Computed values

HfZrPtTeS<sub>5</sub> [Cm, no. 8] by BLYP (remark: doubtful: it includes the strain energy of another functional's geometry) → formation energy referenced to the Cm phases of HfZrPtS<sub>6</sub> and HfZrPtTe<sub>6</sub> 2.081 meV/atom